compound & space group & system & method & result \\
\hline
CaMgAgAuZn & C222$_1$ & - & HSE06 hybrid DFT & density of electronic states g(E) within roughly 0.2 eV on either side of the Fermi level 0.405 states/eV per atom \\
RhCu$_5$ & P4/mmm & on the lattice of AuCu5 & PBEsol+SOC & density of electronic states g(E) within roughly 0.2 eV on either side of the Fermi level 0.696 states/eV per atom \\
YPt2Al3 & P6/mmm & - & r2SCAN meta-GGA & density of electronic states g(E) within roughly 0.2 eV on either side of the Fermi level 0.382 states/eV per atom; polarization-averaged intraband plasma energy 5.350 eV; basal-plane Drude plasma energy ħω_p 5.099 eV; c-axis unscreened plasma energy 5.820 eV; direction-averaged ρλ 13.30 10⁻¹⁶ Ω m²; ρλ perpendicular to the c-axis 13.02 10⁻¹⁶ Ω m² \\
MgPd$_2$Cu & P4/mmm & - & HSE06 hybrid DFT & density of electronic states g(E) within roughly 0.2 eV on either side of the Fermi level 0.140 states/eV per atom \\
Ag$_4$Hg & Immm & - & BEEF-vdW & density of electronic states g(E) within roughly 0.2 eV on either side of the Fermi level 0.294 states/eV per atom \\
Ti$_5$S$_4$ & I4/m & - & r2SCAN meta-GGA & density of electronic states g(E) within roughly 0.2 eV on either side of the Fermi level 0.779 states/eV per atom \\
Sr$_2$Au & Fm$\bar{3}$m & on the lattice of Sr2Ir & DFT (PBEsol) & density of electronic states g(E) within roughly 0.2 eV on either side of the Fermi level 0.959 states/eV per atom; mean Fermi velocity ⟨v$_F$⟩ 4.113 10⁵ m/s \\
Ti4FeNi & P4/mmm & - & DFT (PBEsol) & density of electronic states g(E) within roughly 0.2 eV on either side of the Fermi level 0.895 states/eV per atom; isotropic shear modulus μ (Hill approximation) 70.31 GPa; E$_{Hill}$ 184.0 GPa; stiffness matrix element C11 281.2 GPa; stiffness matrix element C12 96.12 GPa; stiffness matrix element C13 118.0 GPa \\